Calculations on orthorhombic potassium zinc oxide K2ZnO2 (Ibam) with DFT-r2SCAN yield an a of 5.952 Å, a unit-cell parameter b of 10.44 Å and a cell parameter along the c axis of 5.373 Å. Calculations on trigonal strontium lanthanum iron oxide Sr2LaFe3O9 (P-3m1) with DFT-r2SCAN yield an a of 5.449 Å, a cell parameter along the c axis of 6.668 Å, a crystallographic density Dx of 6.060 g/cm³, an average distance from each atom to its closest neighbor of 2.080 Å and an average distance between Sr and its 12 nearest neighbours of 2.735 Å. With DFT-r2SCAN, we obtain for trigonal scandium palladium germanide ScPdGe (P31m) an a of 6.720 Å and a cell parameter along the c axis of 3.943 Å. With DFT-r2SCAN, we obtain for orthorhombic intermetallic CaMgIn (Pnma) an a of 7.778 Å, a unit-cell parameter b of 4.851 Å, a cell parameter along the c axis of 8.753 Å, a crystallographic density Dx of 3.604 g/cm³, an average distance from each atom to its closest neighbor of 3.068 Å and a minimum nearest-neighbour distance of 2.917 Å. With DFT-r2SCAN, we obtain for substitutional Rh in Cu (1 in 27) an a of 3.588 Å, a mean dopant-site bond length (CN = 12) of 2.560 Å and a per-atom volume change ΔV/V0 of 1.110 %. With DFT-r2SCAN, we obtain for F substituting for Cl in Cs2NbClI5 (I4mm) (1 in 4) an a of 8.308 Å, a cell parameter along the c axis of 11.21 Å, an average distance from the dopant site to its nearest neighbor of 1.876 Å and a per-atom volume change ΔV/V0 of 0.437 %. With DFT-r2SCAN, we obtain for substitutional Ir on the Co site (12-fold site) in γ′-Co4N (1 in 32) an a of 3.714 Å, a mean dopant-site bond length (CN = 12) of 2.626 Å and a per-atom volume change ΔV/V0 of 0.769 %. With DFT-r2SCAN, we obtain for monoclinic Zr3Ir2NiZn2Ga (Cm) an a of 7.221 Å, a unit-cell parameter b of 12.55 Å and a cell parameter along the c axis of 3.277 Å. With DFT-r2SCAN, we obtain for substitutional Pb on the In site in tetragonal intermetallic WIr2In (P4/mmm) (1 in 8) an a of 2.871 Å, a cell parameter along the c axis of 7.741 Å, a mean dopant-site bond length (CN = 12) of 2.912 Å and a per-atom volume change ΔV/V0 of 0.754 %. Calculations on substitutional Si on the Ti site in cubic SrTiO3 (1 in 8) with DFT-r2SCAN yield an a of 3.877 Å, a mean dopant-site bond length (CN = 6) of 1.842 Å and a per-atom volume change ΔV/V0 of -2.273 %. With DFT-r2SCAN, we obtain for substitutional Hf on the Ni site in Ni2SiO4 spinel (1 in 8) an a of 8.151 Å, a mean dopant-site bond length (CN = 6) of 2.102 Å and a per-atom volume change ΔV/V0 of 4.116 %. With DFT-r2SCAN, we obtain for substitutional Sc on the Zn site in kesterite-type Cu2ZnSnS4 (1 in 4) an a of 5.447 Å, a cell parameter along the c axis of 10.93 Å, a mean dopant-site bond length (CN = 4) of 2.461 Å and a per-atom volume change ΔV/V0 of 2.337 %.